1. NdPt2Si2 (space group I4/mmm): MACE-MPA-0 (machine-learned potential) cell volume per atom 17.9 Å3/atom